{"formula": "Au2Am(SO4)4", "sg": "C2/m", "xc": "r2SCAN", "electron effective mass m* [m₀]": 14.00}
{"formula": "Zr₂O(AsO₄)₂", "sg": "Cmce", "xc": "r2SCAN", "stiffness coefficient c11 [GPa]": 230, "stiffness coefficient c12 [GPa]": 56.0, "stiffness coefficient c13 [GPa]": 62.4, "stiffness coefficient c22 [GPa]": 264, "stiffness coefficient c23 [GPa]": 141, "stiffness coefficient c33 [GPa]": 259}